InAl4Sb5 (Imm2, orthorhombic) was studied in DFT-PBEsol (remark: doubtful), where its ε∞ (isotropic average) equals 12.79, its orientation-averaged phonon thermal conductivity at 300 K equals 15.21 W m⁻¹ K⁻¹, its average κL at 300 K (isotopically pure) equals 15.34 W m⁻¹ K⁻¹ and its long-wavelength refractive index n∞ averaged over polarisation directions equals 3.577.
BaSr3Mg2Sb3As (Cm, monoclinic) was studied in DFT-r2SCAN, where its ε∞ (isotropic average) equals 8.305 and its long-wavelength refractive index n∞ averaged over polarisation directions equals 2.882.
Within DFT-r2SCAN, Cu2InGaTe4 (I-4, tetragonal) (remark: doubtful) is found to have an ε∞ (isotropic average) of 8.678 and a long-wavelength refractive index n∞ averaged over polarisation directions of 2.946.
Within DFT-r2SCAN, SrTiBr6 (R-3m, rhombohedral) is found to have an ε∞ (isotropic average) of 3.103 and a long-wavelength refractive index n∞ averaged over polarisation directions of 1.761.